Calculated properties

monoclinic CoPd2PtGe8 in C2 by DFT (r2SCAN) -> ⟨dNN⟩ (Pt site, 9-fold coordination) 2.666 angstrom